Formula  Symmetry  Method  Result
tetragonal CuO (copper oxide)  #139  HSE  calculated band gap 3.01 eV
Al3BC  Pnma  r²SCAN  calculated band gap 0.71 eV
CaCO3  P6322  optB86b-vdW  net magnetic moment 0.00 μB/atom
tetragonal LuSF  #129  r²SCAN  formation energy -3.22 eV/atom